Compound	Space group	Method	Density [g/cm³]	Energy above competing phases [meV/atom]	Cohesive energy [eV/atom]	States at Fermi level [per eV per atom]
orthorhombic La1 Pd2 Te2	Pnma, No. 62	r2SCAN	8.15	29	4.38	0.32
monoclinic Au2 Ba1 Sb2	P2₁/m, No. 11	r2SCAN	9.61	-8	3.45	0.38
monoclinic Pt1 Rh1 Sr4	C2/c, No. 15	r2SCAN	5.54	11	3.50	0.44
Mn7Pt9	I4/mmm	r2SCAN	15.01	4	5.30	0.31